Computed values

formula & symmetry & system & functional & remark & isotropic hyperfine coupling constant of ¹⁷⁷Hf [MHz] & ¹⁷⁷Hf anisotropic hyperfine parameter b (A∥ = a + 2b) [MHz] \\
\hline
monoclinic HfO2 & P21/c & interstitial Rh, charge 0, spin 1/2, about C1 symmetry, nucleus: Hf with 7 O at 2.04 to 2.24 Å, 4.05 Å from the atom with the most spin & PBEsol on HSE06 geometries & hardly checked against measurements for such a metal; this charge is never the stable one; the isotropic part lacks core polarization & 5.56 & 0.99 \\